Compound	Case	Theory	Distance from the V atom to its nearest neighbour, P (charge +1) [Å]	Displacement of the V atom from the lattice site (charge +1) [Å]	Distance from the V atom to its nearest neighbour, P (charge 0) [Å]	Displacement of the V atom from the lattice site (charge 0) [Å]	Distance from the V atom to its nearest neighbour, P (charge -1) [Å]	Displacement of the V atom from the lattice site (charge -1) [Å]
B3 aluminum phosphide	vanadium on the Al site	HSE	2.34	0.07	2.38	0.05	2.42	0.08